Calculated properties

| crystal | space group | method | σ_abs/V for a small spherical nanoparticle in water at λ = 400–700 nm [μm²/μm³] | σ_abs/V for a small spherical nanoparticle in water at λ = 700–1350 nm [μm²/μm³] |
|---|---|---|---|---|
| magnesium nickel nitride (Mg₂Ni₆N) | Fm-3m | r²SCAN | 19 | 6.8 |
| magnesium rhodium boride (MgRhB) | P6₂22 | r²SCAN | 13 | 4.6 |
| VMnFeCo intermetallic | F-43m | r²SCAN | 10 | 3.9 |
| SrAg₁₀Ga₂ intermetallic | Fmmm | r²SCAN | 22 | 2.4 |
| LiMg₂Ag intermetallic | Fm-3m | r²SCAN | 23 | 1.4 |
| MgIrSi2 | Cmcm | r²SCAN | 11 | 7.7 |
| La₂IrPd₃Al₄ intermetallic | P-4m2 | r²SCAN | 26 | 5.4 |
| SSi₃Th₄ | I4/mmm | r²SCAN | 14 | 7.2 |
| Sc₃RhIn₃Sn₂ intermetallic | P-62m | r²SCAN | 9.5 | 3.8 |
| strontium phosphide (Sr₃P) | R-3m | r²SCAN+rVV10 | 27 | 18 |
| lanthanum copper silicide (La₃Cu₂Si₃) | Cmcm | r²SCAN | 16 | 5.8 |
| VW₂Mo intermetallic | P4/mmm | r²SCAN | 11 | 4.0 |